Calculated properties

Calculations on a (0001) film of BaPb₃ (about 14 Å thick, with Sb for the outermost Pb) with DFT-PBEsol yield a work function φ of 3.5 eV.

Calculations on NdAlSi2 [P-3m1] with MACE-MPA-0 (machine-learned potential) yield a cell volume per atom of 21 Å^3/atom.

With DFT-r2SCAN, we obtain for a (0001)-oriented surface of NbCo₃ [R3̄m] (8.2 Å film) a work function φ of 4.8 eV.

Calculations on a neutral Zr vacancy (13-fold site) in Zr₃Co₂Au [P4/mmm] (24-atom cell) with DFT-PBEsol yield a density of states within about 0.4 eV of the Fermi energy of 0.983 states/eV per atom, a spin polarization ratio near the Fermi energy of 1.73 %, a total magnetic moment per cell of 3.391 μ_B and a maximum local spin moment of 0.811 μ_B.

Calculations on Au substituting for Ru in Sc4RuZnGa2 [R-3m] (1 in 4) with DFT-HSE06 yield an energy of substitution of -0.1 eV.

Calculations on a (101)-oriented surface of PdSe [P4₂/mmc] (12.7 Å film) with r²SCAN+SOC (remark: doubtful: it includes the strain energy of another functional's geometry) yield a specific surface energy of 0.6 J/m^2.

Calculations on the (11-20) surface of Ti3TaIn2 [P-3m1] (9.3 Å film) with HISS yield a calculated energy gap of 0.0 eV.

Calculations on Sc₄PdCu₂Ga [R3̄m] with DFT-r2SCAN yield a density of states within about 0.2 eV of the Fermi energy of 0.684 states/eV per atom.

With DFT-r2SCAN, we obtain for a neutral H interstitial defect in FrYPo₂ [P6₃/mmc] (32-atom cell) (remark: doubtful: the moment doesn't fit the electron count, so bands are partly filled on this k-mesh) a total magnetic moment per cell of 0.778 μ_B and a maximum local spin moment of 0.224 μ_B.

With DFT-HSE06, we obtain for a (112̄0)-oriented surface of MgTi₂C [P6₃/mmc] (7.7 Å film) (remark: doubtful: it includes the strain energy of another functional's geometry) a specific surface energy of 2.2 J/m^2.

Calculations on PdPtNi4B2 [Pm] with SevenNet-l3i5 (machine-learned potential) yield a cell volume per atom of 11 Å^3/atom.

Calculations on KCuFCl₂ [I4/mcm] with DFT (LDA) yield a density of states within about 0.2 eV of the Fermi energy of 0.222 states/eV per atom.

With DFT-PBEsol, we obtain for a Bi substitutional on Te in WMoS₃Te [R3m] (1 in 4) (remark: doubtful: the moment doesn't fit the electron count, so bands are partly filled on this k-mesh) a total magnetic moment per cell of 0.601 μ_B and a maximum local spin moment of 0.109 μ_B.

With DFT (LDA), we obtain for a neutral Al vacancy (site 1 of 2) in Al₂TaNbO₈ [Cm] (36-atom cell, from the pure elements) (remark: doubtful: it includes the strain energy of another functional's geometry) a defect formation enthalpy ΔHf of 14.1 eV.

With DFT-r2SCAN, we obtain for a Ni substitutional on Co in LaCoPdSb₂ [Cmme] (1 in 6) an energy of substitution of -0.5 eV.

With DFT-r2SCAN, we obtain for a (101̄1)-oriented surface of Hf₂S [P6₃/mmc] (11.2 Å film) a work function φ of 4.1 eV.

Calculations on a (100)-oriented surface of CuSnBiTe₃ [P2₁/m] (9.0 Å film) with vdW-DF2 yield a density of states within about 0.2 eV of the Fermi energy of 0.243 states/eV per atom.

Calculations on Ni₂Zn₂Ge [P3̄m1] with MACE-MPA-0 (machine-learned potential) yield an incompressibility of 120 GPa.

With DFT-r2SCAN, we obtain for TlGeVCl₆ [P312] an a of 6.527 Å and a length of lattice vector c of 6.990 Å.

Calculations on a neutral Ca-on-Mg antisite in Ca₂Mg₂CuP₃ [P6₃/mmc] (48-atom cell) with DD-RSH-CAM (remark: doubtful) yield a calculated largest gap near EF of 1.291 eV.

With MACE-MPA-0 (machine-learned potential), we obtain for a (112̄0)-oriented surface of Ru₂Ni₃Cu₂ [R3̄m] (3.9 Å film) a specific surface energy of 2.1 J/m^2.

Calculations on a Te substitutional on Ni (site 2 of 2) in T′-La₄Ni₃O₈ (1 in 6) with PBEsol+DMFT yield a maximum long-time d-shell magnetic moment in the paramagnetic phase of 0.692 μ_B and a max. instantaneous d moment of 1.066 μ_B.

Calculations on BaCa₃Pd₂O₆ [C2] with DFT-PBEsol yield a formation energy of -2.1 eV/atom.

With DFT-r2SCAN, we obtain for Au₆Ag₅Ge [C2/m] a density of states within about 0.4 eV of the Fermi energy of 0.273 states/eV per atom.

Calculations on a sheet of In2SiS2Se [P-1] (2 layers) with DFT-HSE06 yield a calculated energy gap of 2.1 eV.

With PET-OMAD-S (machine-learned potential), we obtain for a (110)-oriented surface of K₃Sb₂ [C2/c] (6.4 Å film) a specific surface energy of 0.1 J/m^2.

With BEEF-vdW, we obtain for the (010) surface of BaCaC2O6 [P21/m] (5.2 Å film) a valence band maximum below the vacuum level of 6.3 eV.

Calculations on the (10-10) surface of HfAu2Al [P63/mmc] (11.4 Å film) with DFT-HSE06 (remark: doubtful) yield a density of states within about 0.2 eV of the Fermi energy of 0.343 states/eV per atom.

Calculations on a sheet of V₂MoSe₆ [C2/m] (2 layers) with HSE06+D3(BJ) yield a work function φ of 5.3 eV.

With DFT (LDA), we obtain for SnAs [R3m] a cell volume per atom of 27 Å^3/atom.

With HSEsol, we obtain for a (112̄0)-oriented surface of V₄InGaC₂ [P6̄m2] (4.4 Å film) a calculated energy gap of 0.0 eV.

With DFT-PBEsol, we obtain for an As substitutional on N in ZnCN₂ [C2] (1 in 16) an energy of substitution of 2.4 eV.